Calculated properties

When LuNbO$_{4}$ (lutetium niobate) [P2/c] is calculated with MS-B86bl (remark: doubtful: it includes the strain energy of another functional's geometry), the ΔE$_{f}$ is -3.0 eV/atom.
When ordered Mg$_{0.25}$Hg$_{0.75}$Te [P-43m] is calculated with HSE06, the ΔE$_{f}$ is -0.5 eV/atom.
When cubic boron arsenide is calculated with LDA, the ΔE$_{f}$ is 0.0 eV/atom.
We ran OFR2 on LuAg$_{2}$In [I4/mmm] and found that its ΔE$_{f}$ is -0.3 eV/atom.
When Zr2S2SeTe [P3m1] is calculated with r2SCAN+rVV10, the ΔE$_{f}$ is -1.6 eV/atom.
When AlAsSiSe [P3m1] is calculated with rev-vdW-DF2, the ΔE$_{f}$ is -0.4 eV/atom.
When Pb$_{3}$CdS$_{4}$ [R-3m] is calculated with PBEsol, the ΔE$_{f}$ is -0.6 eV/atom.
We ran r2SCAN+rVV10 on CdP$_{2}$ (cadmium diphosphide) [P-3m1] and found that its ΔE$_{f}$ is 0.1 eV/atom.
We ran PET-MAD-S 1.6 (machine-learned potential) on ZrTiC [Pmmn] and found that its ΔE$_{f}$ is -0.7 eV/atom.
When In$_{3}$Al$_{3}$NP$_{5}$ [P3m1] is calculated with PBEsol, the ΔE$_{f}$ is -0.3 eV/atom.
When NaLa$_{2}$TlTe$_{4}$ [P2/m] is calculated with PBEsol, the ΔE$_{f}$ is -1.2 eV/atom.
We ran r2SCAN+D3(BJ) on NaLiMgS2 [P3m1] and found that its ΔE$_{f}$ is -1.6 eV/atom.
When VTi$_{3}$Si$_{2}$Ge$_{2}$ [Pm] is calculated with r2SCAN, the ΔE$_{f}$ is -0.6 eV/atom.
We ran r2SCAN+SOC on ordered Ta$_{2}$Mo$_{0.5}$W$_{2.5}$ [P4/mmm] and found that its ΔE$_{f}$ is -0.1 eV/atom.
When Y2LuF3Br6 [C2/m] is calculated with rVV10, the ΔE$_{f}$ is -2.8 eV/atom.
We ran r2SCAN on MnFeIrSn [Pmmm] and found that its ΔE$_{f}$ is -0.1 eV/atom.
We ran PET-MAD-S 1.6 (machine-learned potential) on Ti$_{4}$Si$_{2}$CN [P-3m1] and found that its ΔE$_{f}$ is -1.1 eV/atom.
We ran MACE-MPA-0 (machine-learned potential) on LaCuS$_{2}$ [Pmma] and found that its ΔE$_{f}$ is -1.3 eV/atom.
When BaAlCu$_{2}$ [R3m] is calculated with r2SCAN, the ΔE$_{f}$ is -0.2 eV/atom.
When monoclinic BaSrHf3S8 (barium strontium hafnium sulfide) [Cm] is calculated with r2SCAN+D3(BJ), the ΔE$_{f}$ is -2.1 eV/atom.
We ran RPA@r2SCAN on Hf$_{3}$Si [Pm-3m] and found that its ΔE$_{f}$ is -0.2 eV/atom.
We ran MS0 on ordered Pd$_{3}$In$_{1.5}$Ga$_{0.5}$Hf [Cmmm] and found that its ΔE$_{f}$ is -0.7 eV/atom.
We ran PBEsol on Sc3InS [Pm-3m] and found that its ΔE$_{f}$ is -1.0 eV/atom.
We ran r2SCAN on CmPt2 [Fd-3m] and found that its ΔE$_{f}$ is -1.2 eV/atom.
When In$_{6}$NbSbTe$_{4}$ [C2/m] is calculated with AM05 (remark: doubtful: it includes the strain energy of another functional's geometry), the ΔE$_{f}$ is 0.0 eV/atom.
We ran vdW-DF3-opt2 on Ag$_{2}$HgSiSe$_{3}$Te [Cm] (remark: doubtful: it includes the strain energy of another functional's geometry) and found that its ΔE$_{f}$ is -0.1 eV/atom.
When Mo$_{2}$GaC [P-6m2] is calculated with LDA (remark: doubtful: it includes the strain energy of another functional's geometry), the ΔE$_{f}$ is -0.1 eV/atom.
When ordered Si$_{0.75}$Ge$_{0.25}$ [C2/m] is calculated with SOGGA11, the ΔE$_{f}$ is 0.0 eV/atom.
When Sc4BiSb3Se4 [I4mm] is calculated with r2SCAN, the ΔE$_{f}$ is -1.2 eV/atom.
When Li2SrCaSb2 [P-3m1] is calculated with PBEsol, the ΔE$_{f}$ is -1.0 eV/atom.
When Ga$_{2}$BAs$_{3}$ [Imm2] is calculated with r2SCAN, the ΔE$_{f}$ is -0.2 eV/atom.
We ran RPA@r2SCAN on LiSrAs [P4/nmm] and found that its ΔE$_{f}$ is -1.2 eV/atom.